AlB12C2 (R-3m): theory against experiment

Lattice constant a: calculated: DFT (PBEsol) 5.608 Å | measured: 5.63 Å (rhombohedral, hexagonal axes)